Compound	Symmetry	Method	E<sub>form</sub> [eV atom⁻¹]	experimental value
inverse Heusler CoFe<sub>2</sub>Ge	-	r2SCAN meta-GGA	-0.09	-
rhombohedral ThLaB<sub>4</sub>C<sub>2</sub>	R-3m	r2SCAN meta-GGA	-0.57	-
tetragonal HfScCN	P4/nmm	r2SCAN meta-GGA	-1.60	-
Cs2SrO2	R-3m	r2SCAN meta-GGA	-1.81	-
V2O5	Pnma	r²SCAN+D4	-2.49	V2O5 (Pmmn): formation enthalpy -373 kcal/mol (298 K)
hexagonal AgS	P6<sub>3</sub>/mmc	r²SCAN+rVV10	-0.04	-
hexagonal InAu<sub>3</sub>	P6<sub>3</sub>/mmc	r²SCAN+rVV10	-0.14	-
tetragonal TaSr<sub>2</sub>O<sub>4</sub>	I4/mmm	r²SCAN+rVV10	-3.12	-
rhombohedral Tl<sub>2</sub>Se<sub>3</sub>	R-3m	r²SCAN+rVV10	-0.18	-
orthorhombic CaTiO3	Pnma	r²SCAN+U	-3.46	formation enthalpy -1660.6 kJ/mol (298 K)
KZr4O3	R-3m	r2SCAN meta-GGA	-2.07	-
hexagonal AuNb<sub>4</sub>C<sub>3</sub>	P6<sub>3</sub>/mmc	DFT-LDA	-0.57	-
Ba4Y3H17	R-3	r2SCAN meta-GGA	-0.67	-
monoclinic CuLu<sub>2</sub>LiSe<sub>4</sub>	Pm	r²SCAN+rVV10	-1.60	-
cubic InAgMg	F-43m	r2SCAN meta-GGA	-0.12	-
MgAl2SiN4	I-42m	r2SCAN meta-GGA	-1.46	-
monoclinic KTe<sub>4</sub>	P2<sub>1</sub>/c	r²SCAN+rVV10	-0.37	-
monoclinic Al<sub>4</sub>GaSc<sub>5</sub>ZnO<sub>16</sub>	C2/m	r2SCAN meta-GGA	-3.31	-
FeAl8Mo7O24	Pm	r²SCAN+U	-2.56	-
rhombohedral Cu<sub>3</sub>Mg<sub>2</sub>CsP<sub>2</sub>	R-3m	DFT (PBEsol)	-0.23	-
tetragonal Ir<sub>2</sub>CaSiAs	P4/nmm	r2SCAN meta-GGA	-0.82	-
orthorhombic SnCs<sub>3</sub>F<sub>5</sub>	Ibam	r2SCAN meta-GGA	-2.76	-
L12 TiIr3	Pm-3m	r2SCAN meta-GGA	-0.78	-
trigonal Y<sub>3</sub>O<sub>2</sub>	P-3m1	r2SCAN meta-GGA	-2.42	-
PbLu5Y6O18	Pm	r2SCAN meta-GGA	-3.56	-
triclinic Mg<sub>16</sub>Cu<sub>3</sub>O<sub>19</sub>	P1	r²SCAN+U	-2.67	-
orthorhombic Ti<sub>16</sub>Li<sub>7</sub>N<sub>24</sub>	Cmmm	r2SCAN meta-GGA	-1.57	-
rhombohedral CuAsF<sub>6</sub>	R-3	r2SCAN meta-GGA	-2.01	-
monoclinic Nb<sub>2</sub>BaO<sub>6</sub>	C2/m	r²SCANh	-3.10	-
monoclinic VNb<sub>3</sub>O<sub>10</sub>	C2/c	r2SCAN meta-GGA	-2.77	-
trigonal HfPo<sub>2</sub>	P-3m1	r²SCAN+rVV10	-0.65	-
monoclinic Sc<sub>10</sub>Y<sub>2</sub>K<sub>2</sub>Ge<sub>3</sub>S<sub>12</sub>	C2/m	r2SCAN meta-GGA	-1.91	-